Calculated properties

| compound | symmetry | functional | orbital-resolved DOS at E$_{F}$ for Sc 3d (eV⁻¹ per Sc atom) | orbital-resolved DOS at E$_{F}$ for Pd 4d (eV⁻¹ per Pd atom) | orbital-resolved DOS at E$_{F}$ for Ga 4s (eV⁻¹ per Ga atom) | orbital-resolved DOS at E$_{F}$ for Ga 4p (eV⁻¹ per Ga atom) |
|---|---|---|---|---|---|---|
| ScMgPdGa | #216 | r2SCAN | 0.93 | 0.28 | 0.031 | 0.49 |